First-principles data

Formula	Space group	Method	Heat of formation [eV per atom]
LiMg3InO5	Cmcm	r2SCAN+rVV10	-2.58